Relaxed structures from a DFT study of the reaction CH3OH* → CH3O* + H* on Ru(10-15) precovered with 0.6 cymene per nm²

They can include metastable forms and reference structures, such as a clean host or a free molecule. Learned potentials proposed many of the starting structures, and made any amorphous part.

A slab (C10H14Ru100), relaxed in rev-vdW-DF2 with the first 50 atoms held:
124
Lattice="14.2115 0 0 -6.4626 11.9131 0 0 0 25" pbc="T T F"
Ru 7.378 0.919 6
Ru 6.086 3.301 6
Ru 4.793 5.684 6
Ru 3.501 8.067 6
Ru 2.208 10.449 6
Ru 0.273 0.148 6.134
Ru -1.02 2.53 6.134
Ru -2.312 4.913 6.134
Ru -3.605 7.296 6.134
Ru -4.897 9.678 6.134
Ru 4.793 1.058 6.803
Ru 3.501 3.441 6.803
Ru 2.208 5.824 6.803
Ru 0.916 8.206 6.803
Ru -0.377 10.589 6.803
Ru 11.899 0.287 6.937
Ru 10.607 2.67 6.937
Ru 9.314 5.053 6.937
Ru 8.022 7.435 6.937
Ru 6.729 9.818 6.937
Ru 2.208 1.198 7.607
Ru 0.916 3.581 7.607
Ru -0.377 5.963 7.607
Ru -1.669 8.346 7.607
Ru -2.962 10.729 7.607
Ru 9.314 0.427 7.741
Ru 8.022 2.81 7.741
Ru 6.729 5.192 7.741
Ru 5.437 7.575 7.741
Ru 4.144 9.957 7.741
Ru -0.377 1.338 8.411
Ru -1.669 3.72 8.411
Ru -2.962 6.103 8.411
Ru -4.254 8.485 8.411
Ru -5.547 10.868 8.411
Ru 6.729 0.567 8.544
Ru 5.437 2.949 8.544
Ru 4.144 5.332 8.544
Ru 2.852 7.714 8.544
Ru 1.559 10.097 8.544
Ru 11.25 1.477 9.214
Ru 9.957 3.86 9.214
Ru 8.665 6.242 9.214
Ru 7.372 8.625 9.214
Ru 6.08 11.008 9.214
Ru 4.144 0.706 9.348
Ru 2.852 3.089 9.348
Ru 1.559 5.471 9.348
Ru 0.267 7.854 9.348
Ru -1.026 10.237 9.348
Ru 8.677 1.624 10.012
Ru 7.385 4.006 10.012
Ru 6.088 6.384 10.008
Ru 4.793 8.768 10.008
Ru 3.5 11.153 10.007
Ru 1.567 0.853 10.121
Ru 0.277 3.229 10.121
Ru -1.013 5.617 10.109
Ru -2.31 8.001 10.12
Ru -3.599 10.377 10.121
Ru 6.078 1.757 10.794
Ru 4.786 4.144 10.795
Ru 3.493 6.522 10.799
Ru 2.2 8.905 10.799
Ru 0.912 11.287 10.795
Ru 11.874 3.364 10.934
Ru 10.587 5.736 10.934
Ru 13.175 0.969 10.954
Ru 9.29 8.133 10.953
Ru 8.015 10.515 10.959
Ru 3.479 1.892 11.644
Ru -1.689 11.417 11.645
Ru 10.588 1.115 11.74
Ru 2.179 4.27 11.651
Ru 8 5.883 11.739
Ru 0.892 6.652 11.65
Ru 6.709 8.255 11.711
Ru -0.403 9.03 11.651
Ru 5.408 10.653 11.71
Ru 9.292 3.498 11.752
Ru 0.862 2.042 12.331
Ru -0.42 4.406 12.328
Ru -1.708 6.781 12.327
Ru -2.989 9.144 12.33
Ru -4.247 11.576 12.32
Ru 7.972 1.24 12.471
Ru 6.677 3.628 12.471
Ru 5.384 6.002 12.471
Ru 4.087 8.389 12.474
Ru 2.795 10.776 12.471
Ru 12.576 2.241 13.084
Ru 11.293 4.584 13.088
Ru 10.028 6.938 13.083
Ru 5.501 1.441 13.233
Ru 4.192 3.811 13.233
Ru 2.899 6.191 13.236
Ru 1.601 8.584 13.236
Ru 8.703 9.331 13.162
Ru 0.31 10.966 13.233
Ru 7.398 11.732 13.16
H 3.113 0.181 14.273
H 4.629 9.511 14.732
H 5.517 7.984 15.058
C 7.948 9.049 15.234
C 6.726 9.771 15.185
C 6.738 11.196 15.211
C 5.432 9.045 15.337
C -5.011 9.755 15.296
C -4.989 11.183 15.299
C -6.222 11.902 15.299
C 2.792 0.011 15.352
H 2.033 2.071 15.37
H -2.302 10.207 15.397
H 5.805 11.716 15.444
H 7.913 7.984 15.473
H 0.235 1.036 15.597
H -4.115 9.209 15.582
C 2.694 1.413 15.955
H 3.69 1.881 15.955
C -2.529 11.116 15.974
H -1.612 11.725 15.982
H 5.099 9.098 16.389
H 2.331 1.375 16.995
H -2.762 10.831 17.013
